First-principles data

Compound & System & Method & Remark & Result \\
\hline
CHNC(CH3)NC* dissociation to CNC(CH3)NC* + H* at the (111) surface of nickel & - & r²SCAN+rVV10//rev-vdW-DF2 & not checked against measurements & energy change of the surface reaction, each species adsorbed on its own -0.70 eV \\
aqueous cleavage of the B-N bond of B(OH)2-NHB(NH2)2 (a cluster model of boron nitride) by acid hydrolysis with H3O⁺ & 3 extra explicit H2O, [etchant] = 1 M, associative pathway & B3LYP-D4/C-PCM & this method missed its lab check & increase in Gibbs energy at 25 °C across the pair of points setting the barrier in ωB97M-V 49.7 kJ/mol \\